First-principles data

Q: What does r²SCAN give for tetragonal Ru2NbIn in P4/mmm?
A: The ρλ along the worst axis is 82.0 ×10⁻¹⁶ Ω m².

Q: What does r²SCAN give for LaMgCu2Ga2 in P-3m1?
A: The ρλ along the worst axis is 18.3 ×10⁻¹⁶ Ω m².